Compound	System	Theory	Remark	Result
clean tungsten (110) surface	reaction C2H5S* → C2H5* + S* at a full inhibitor layer of diethyl disulfide (bound by Et2S2 → 2 C2H5S*; 2.7 per nm²), 1.48 nm² cell	transition-state theory on rev-vdW-DF2//r2SCAN+rVV10	r2SCAN+rVV10 missed its lab check on layers' densities and losses; the products may lie far above their lowest places; with estimated vibrations	log10 of the reverse rate constant in s⁻¹ (250 °C) 3.7
TiN(111), with a full layer of NH in the places of the next N	reaction N-H* + MoOCl4 → N-MoOCl3* + HCl, 0.93 nm² cell, gas at 10 Pa	transition-state theory on rev-vdW-DF2//r2SCAN+rVV10	this method missed its lab check on sticking probabilities; its electronic state is in doubt; the path was followed in a higher electronic state; the saddle may be that of another motion	log10 of the reverse rate constant in s⁻¹ (250 °C) 6.2; log10 of the reaction probability per collision (250 °C) -1.5